Simulation summary

With PET-OMAD-S (machine-learned potential), we obtain for InGa₃Sb₄ (Pmm2) (+5.4% shear strain between [001] and [100]) an energy relative to the unstrained cell of 8.641 meV/atom and a shear stress of 1.689 GPa.